Simulation summary

## Mo2N(001) (anti-anatase type) with a CuPd(110) overlayer
r2SCAN+rVV10 results
work of separation W_sep: 3.41 J m-2
W_adh (upper limit 2 × metal surface energy): 3.41 J m-2
Young–Dupré contact angle: 42 deg
separation between the metal and substrate slabs: 2.22 angstrom

## YH2 contact to GaN(000-1)
r2SCAN with HSE06 band edges results
remark: this method failed its lab check
barrier height Φ_Bn: 1.07 eV
barrier height Φ_Bp: 2.08 eV

## amorphous Ga0.7Si0.3O1.65 in contact with InGaAs2
dielectric-dependent PBE0 results
remark: a learned potential made the glass; this method failed its lab check
calculated E_g of the dielectric: 6.032 eV

## tetragonal AlInP2(100) [zincblende (110)]/tetragonal Ba4As2O(001) interface
r2SCAN+rVV10 with HSE06 band edges results
ΔE_v (AlInP2 relative to Ba4As2O): -0.48 eV
ΔE_c (AlInP2 relative to Ba4As2O): 0.57 eV